Calculated properties

Calculations on an O vacancy with added 2 H near the interface of amorphous Al2O3 on amorphous InGaZn4O7 (0.4 Å into the amorphous Al2O3 from interface 2) with DFT-r2SCAN (remark: one site in one model; a nearby site is lower; a lower state of another sort isn't counted; includes a wider rearrangement of the stack; an unsure charge correction; a lower structure may be missing; not checked against measurements) yield a passivation energy gain relative to 2 free H atoms (positive = bound), for charge +2 both with and without the added atoms of 4.83 eV. Calculations on CH3C(O)2CHC(CH3)O/Mo(111) with RPBE//rev-vdW-DF2 (remark: the same calculation in rev-vdW-DF2 missed its lab check) yield a formation energy E_f with respect to gaseous CH4, H2O and H2 of 4.55 eV. With DFT-PBEsol, we obtain for rock-salt yttrium monoantimonide (r2SCAN-relaxed structure) (remark: without dispersion, so weakly bound layers or chains may lie too far apart) a ρ₀λ figure of merit in the constant-mean-free-path approximation of 55.5 ×10⁻¹⁶ Ω m². With DFT-r2SCAN, we obtain for the Σ9 (221)[1-10] symmetric tilt grain boundary in CsCl-type IrAl (remark: not checked against measurements) a GB energy of 1.527 J/m² and an excess volume per unit interface area of 0.48 Å. Calculations on BaGa2H2 [P-3m1] (r2SCAN structure) with DFT-HSE06 (remark: its Fermi surface is small, so slight doping could change this greatly) yield an average carrier speed at the Fermi level of 5.19 ×10⁵ m/s. With ωB97X-D3(BJ), we obtain for gaseous HfOF⁺ (singlet, cation of: fluorooxohafnium) a harmonic vibrational frequency of mode 1 of 3 (ascending order) of 244 1/cm, a harmonic vibrational frequency of mode 2 of 3 (ascending order) of 705 1/cm and a harmonic vibrational frequency of mode 3 of 3 (ascending order) of 1040 1/cm. Calculations on the gas-phase dissociative electron attachment e⁻ + MeCHO → HCO + CH3⁻ (parent molecule: acetaldehyde) with CCSD(T)//ωB97X-D3(BJ) (remark: not checked against measurements) yield a thermodynamic energy threshold E_thr at 0 K of 3.49 eV. With B2GP-PLYP-D3(BJ)//ωB97X-D3(BJ), we obtain for the gas-phase dissociative electron attachment e⁻ + SnMe3(OMe) → SnMe3⁻ + OCH3 (remark: not checked against measurements) a thermodynamic energy threshold E_thr at 0 K of 1.97 eV. Calculations on fluorine incorporated in place of oxygen in a low-density amorphous InGaZnO4 network (mass density 5.24 g/cm³) (site-averaged value) with HSE06 (relaxed in HSE06) (remark: a learned potential made the glass; not checked against measurements) yield an energy change on filling the oxygen vacancy from ½F2 (charge 0 before and +1 after, Fermi level at the conduction band edge, negative if favourable) of -4.13 eV and an energy change on filling the oxygen vacancy from ½F2 (charge +2 before and +1 after, Fermi level at the conduction band edge, negative if favourable) of -4.65 eV. With scalar-relativistic r2SCAN, we obtain for an isolated pair of neutral Se atoms (lowest electronic state found, head-on collision, by centre-of-mass energy) (remark: not checked against measurements) a minimum approach distance at an energy of 1000 eV of 0.608 Å and a minimum approach distance at an energy of 3000 eV of 0.4231 Å. Calculations on RhCl2* on Si-precovered Rh(111), 15.9 Si nm⁻² (surface cell area 1.01 nm²) with optB88-vdW//rev-vdW-DF2 (remark: the same calculation in rev-vdW-DF2 missed its lab check on clean surfaces; a bond is so stretched that an adsorbate may be little more than its pieces) yield an energy of formation from Rh(s), HCl(g) and H2(g) of -2.02 eV and a shift in adsorption energy vs. the clean surface (positive if weaker) of -0.65 eV. Calculations on the gas-phase dissociative ionization e⁻ + GaCl2(OSiMe3) → GaCl2 + OSiMe3⁺ (rearranged) + 2 e⁻ with ωB97M-V//ωB97X-D3(BJ) (remark: not checked against measurements) yield a thermodynamic energy threshold E_thr at 0 K of 10.35 eV. Calculations on Hf(NO3)4 adsorbed on a full inhibitor layer of bis(dimethylamino)dimethylsilane (bound by SiMe2(NMe2)2 + H* → SiC4H12N* + C2H7N; 2.1 per nm²) on amorphous SiO2 with 4.1 OH per nm² (1.45 nm² cell, gas at 10 Pa) with transition-state theory on HSE06-D3(BJ)//r2SCAN+rVV10 (remark: not checked against measurements; one patch of a glass that a learned potential made; the slab has a lower form; with estimated vibrations) yield a log10 θ_mol,eq (fractional, non-reactive) at 250 °C of -9.7. With LAK on r2SCAN geometries, we obtain for a Ga atom (bonded to 5 O; 3.56 Å from the defect) at an O vacancy holding one H (charge -1; as H on metal; the missing O was bonded to 2 Ga and 1 Zn; nearest metals Ga at 1.2 Å, Ga at 1.8 Å, Zn at 2.5 Å, Ga at 3.3 Å and Ga at 3.3 Å) in amorphous Ga-Zn oxide (Ga:Zn = 5:1) (remark: such values missed their lab check; a learned potential made the glass; metals trap two of the electrons, and in HSE06 such forms are almost never as stable as charge +1; the sign means little, as η is near 1) a ⁷¹Ga NMR quadrupolar coupling parameter C_Q of -15.0 MHz. Calculations on fluorite-type PtIn2 with LAK (remark: not checked against measurements) yield a ρ₀λ figure of merit in the constant-mean-free-path approximation of 9.57 ×10⁻¹⁶ Ω m². With transition-state theory with Eckart tunneling on PW6B95-D3(BJ)//ωB97X-D3(BJ), we obtain for the gas-phase abstraction Ir(EtCp)(chd) + CH3 → Ir(cyclo[C(CH2CH2)CHCHCHCH])(chd) + CH4 (chd: 1,3-cyclohexadiene) (remark: not checked against measurements) a log10 k at 100 °C (high-pressure limit, k in cm³ molecule⁻¹ s⁻¹) of -19.0, a log10 k at 200 °C (high-pressure limit, k in cm³ molecule⁻¹ s⁻¹) of -18.0, a log10 k at 300 °C (high-pressure limit, k in cm³ molecule⁻¹ s⁻¹) of -17.3 and a log10 k at 400 °C (high-pressure limit, k in cm³ molecule⁻¹ s⁻¹) of -16.7. With HSE06 on r2SCAN geometries, we obtain for a Zn atom (bonded to 4 O; 3.69 Å from the defect) at an O vacancy (charge 0; the missing O was bonded to 2 Ga and 1 Zn; nearest metals Ga at 1.5 Å, Ga at 1.8 Å, Ga at 3.2 Å, Zn at 3.3 Å and Zn at 3.4 Å) in amorphous indium gallium zinc oxide with an atomic ratio of In:Ga:Zn = 1:1:2 (remark: such values missed their lab check; a learned potential made the glass; includes a lasting rearrangement of the glass) a ⁶⁷Zn quadrupole coupling constant (C_Q) of -18.8 MHz. With PBEsol on r2SCAN geometries, we obtain for Cu on Zr's site at the I2 stacking fault on (0001) in Zr [P63/mmc] (remark: not checked against measurements) an E_seg at the site nearest the fault plane, negative for binding of 0.014 eV and a segregation energy at the lowest-energy site near the fault (negative = bound) of -0.102 eV. With r2SCAN+rVV10, we obtain for the reaction MoOCl3* + H2 → MoHOCl2* + HCl on a-HfO2 (6.7 OH/nm²) after dissociative adsorption of MoOCl4 into MoOCl3* and Cl* (1.19 nm² supercell) (remark: not checked against measurements; one patch of a glass that a learned potential made; other bonds change too; the precursor's own reaction is doubtful; the reference surface relaxed to a lower form) an energy change of reaction from isolated reactants to adsorbed products of 0.62 eV, a ΔE_rxn (separated reactants → separated products) of 0.99 eV and a desorption energy of the gaseous by-product of 0.37 eV. Calculations on ZrO2 in the monoclinic P21/c phase (lattice-matched to the polar phase's (111) plane under 0% biaxial strain, in its own preferred orientation by energy) with DFT-PBEsol (remark: not checked against measurements; the monoclinic phase is strongly distorted) yield a ΔE relative to the polar Pca2_1 film of 36.7 meV per formula unit. Calculations on an O vacancy with added F (charge +1; 2.3 Å into the amorphous InGaZnO4 from the interface; nearest its centre are F at 0.0 Å, Ga at 1.9 Å and Zn at 2.1 Å) in a stack of all-amorphous Al2O3-on-InGaZnO4 stack with PBEsol on HSE06 geometries (remark: atoms' shifts narrowly missed their lab check; one small model of the interface) yield a defect-induced O 1s BE shift without final-state effects (one atom 2.9 Å from the defect center, lower signed value of the 2 site types there) of 0.16 eV, a defect-induced O 1s core-level binding energy shift (initial-state approximation, single atom at 2.9 Å from the defect centre, higher-valued of 2 groups there) of 0.25 eV, a defect-induced Ga 2p core-level binding-energy shift without final-state effects, for an individual atom 2.9 Å from the defect centre of 0.20 eV, a defect-induced Zn 2p core-level binding-energy shift without final-state effects, for an individual atom 3.0 Å from the defect centre of 0.15 eV, a defect-induced O 1s core-level binding-energy shift without final-state effects, for an individual atom 3.2 Å from the defect centre of 0.28 eV and an average initial-state O 1s BE shift due to the defect for 2 atoms 3.3 Å from its center of 0.28 eV. Calculations on the gas-phase dissociation BuPO3H2⁻ → nBu + PO(OH)2⁻ (parent molecule: butylphosphonic acid) with ωB97M-V//ωB97X-D3(BJ) (remark: not checked against measurements; more diffuse functions might bind the anion more; the ion is at best metastable) yield a D(0 K) of 1.08 eV. Calculations on the H + C system (two neutral atoms in free space) (energies in the center-of-mass system, collision at zero impact parameter, lowest state found) with scalar-relativistic LDA (remark: not checked against measurements) yield a minimum approach distance at an energy of 1000 eV of 0.0628 Å. Calculations on an O atom (bonded to 1 Ga and 3 Zn; 2.91 Å from the defect) at an O vacancy holding one H (charge -1; as H on metal; the missing O was bonded to 2 Ga and 1 Zn; nearest metals Ga at 1.7 Å, Zn at 1.8 Å, Ga at 2.5 Å, Zn at 3.1 Å and Zn at 3.3 Å) in amorphous Ga-Zn oxide (Ga:Zn = 1:5) with DFT-r2SCAN (remark: such values missed their lab check; a learned potential made the glass; metals trap two of the electrons, and in HSE06 such forms are almost never as stable as charge +1) yield a nuclear quadrupole coupling constant C_Q of ¹⁷O of 2.57 MHz and a ηQ of 0.68.